DFT results

With PBEsol, we obtain for a neutral P antisite on the Al site (P(Al)) (next to 4 P) in trigonal Al3P2As (space group P3m1) (24-atom supercell, elemental reference states) an energy of formation of 2.61 eV.